First-principles data

Within r2SCAN+rVV10, amorphous Ti–Hf–O (18.3 at.% Ti, 15 at.% Hf and 66.7 at.% O) (remark: a learned potential made the glass) is found to have a κ_min (Cahill-Pohl, 300 K) of 1.1 W m⁻¹ K⁻¹, a high-T Cahill-Watson-Pohl minimum thermal conductivity of 1.2 W m⁻¹ K⁻¹, a speed of sound (longitudinal) of 5.51 km/s and a shear wave velocity of 2.84 km/s.
Within r2SCAN+rVV10, amorphous SbSe (atomic ratio Sb:Se = 42:58) (remark: a learned potential made the glass; its conductivities tend to be high) is found to have a κ_min (Cahill-Pohl, 300 K) of 0.26 W m⁻¹ K⁻¹, a high-T Cahill-Watson-Pohl minimum thermal conductivity of 0.26 W m⁻¹ K⁻¹, a speed of sound (longitudinal) of 2.25 km/s and a shear wave velocity of 1.20 km/s.